Calculated properties

formula	case	functional	remark	result
Si(110) slab with H atoms on the remaining surface sites	band of the umbrella of SiH3 bonded to Si (one mode per cell) at the reacting site after the step Si2H6(g) → Si2H5* + H* (at two bonded surface atoms (bare Si and bare Ge)), 1.3 nm² per periodic cell	PBEsol	not checked against measurements; the product may have lower forms; rough, from few k-points	infrared band strength per cell, summed over the two in-plane axes 290 km/mol
hydroxylated (101) face of α-cristobalite SiO2 with 4.9 OH nm⁻² present as single silanols	band of the torsion of OH bonded to Si (mixed with the bend of OH bonded to Si; the higher in wavenumber of 2 such; one mode per cell) at the reacting site after the step Hf-O-H* + SiH(NMe2)3 → Hf-O-SiH(NMe2)2* + HNMe2 (earlier: HfCl4 binds at O-H and loses Cl as HCl, then H2O replaces the grafted group's Cl with OH, releasing HCl (three times)), 1.6 nm² per periodic cell	rev-vdW-DF2	not checked against measurements; the product may have lower forms	integrated IR absorption intensity per cell, polarised along the surface normal 29 km/mol
p(2×2)-O on Ru(0001) at a quarter monolayer in hcp hollows	band of the antisymmetric deformation of CH3 bonded to Al and Ru (the higher in wavenumber of 2 such; one mode per cell) at the reacting site after the step AlMe3 → AlMe2* + Me*, 1.0 nm² per periodic cell	rev-vdW-DF2	not checked against measurements; the product may have lower forms	integrated IR absorption intensity per cell, polarised along the surface normal 0.3 km/mol
β-Si3N4(0001) with 6.0 NH2/nm² and 6.0 NH/nm²	band of the Si-N stretch of NH2 bonded to Si (one mode per cell) at the reacting site after the step N-Hf(NH2)(NMe2)2* + NH3 → N-Hf(NH2)2(NMe2)* + HNMe2 (earlier: Hf(NMe2)4 binds at N-H and loses NMe2 as HNMe2, then NH3 replaces the grafted group's NMe2 with NH2, releasing HNMe2), 1.5 nm² per periodic cell	r²SCAN+rVV10	not checked against measurements; the product may have lower forms	integrated IR absorption intensity per cell, polarised along the surface normal 16 km/mol
adsorbate-free Mo(110)	band of the up-and-down vibration of H bonded to three Mo (mixed with the in-plane vibration of H bonded to three Mo; one mode per cell) at the reacting site before the step F* + H* → HF (earlier: HF dissociates at a bond to H), 1.1 nm² per periodic cell	PBEsol	not checked against measurements	integrated IR absorption intensity per cell, polarised along the surface normal 0.6 km/mol
amorphous Al2O3 with 7.2 OH per nm²	band of the bend of OH bonded to two Al (the 3rd highest in wavenumber of 3 such; one mode per cell) at the reacting site before the step O-H* + HfCl4 → O-HfCl3* + HCl, 1.1 nm² cell	PBEsol	not checked against measurements; one small patch, and a learned potential made the glass; other bonds also changed, which the equation doesn't show; less sure, as it couples to atoms that were held	integrated IR absorption intensity per cell, polarised along the surface normal 6.9 km/mol
hydroxylated m-ZrO2(-111) (4.5 μ-OH per nm²)	band of the Hf-O stretch of O bonded to Hf and Zr (one mode per cell) at the reacting site before the step O-H* + O-HfCl3* → (O)2HfCl2* + HCl (earlier: HfCl4 binds at O-H and loses Cl as HCl), 1.3 nm² per periodic cell	PBEsol	not checked against measurements	integrated IR absorption intensity per cell, polarised along the surface normal 58 km/mol
amorphous InGaZnO4 slab bearing 6.9 OH per square nanometer of surface	band of the symmetric C-H stretch of CH3 bonded to Sn (2 modes per cell) at the reacting site after the step O-SnMe3* + H2O → O-SnMe2(OH)* + CH4 (earlier: SnMe4 binds at O-H and loses Me as CH4), 1.2 nm² per periodic cell	rev-vdW-DF2	not checked against measurements; one small patch, and a learned potential made the glass; the product may have lower forms	integrated IR absorption intensity per cell, polarised along the surface normal 3.3 km/mol